DFT results

[HSE06 hybrid DFT] strontium hafnium platinum oxide (Sr2HfPtO6) (space group C2/m) (remark: doubtful): m_e* = 0.47 m₀